## AgInGeTeS3 (space group P1)
hybrid DFT (HSE06) results
remark: doubtful: it includes the strain energy of another functional's geometry
mixing energy relative to AgInGeS4 and AgInGeTe4 in the I-4 structure: 14.06 meV/atom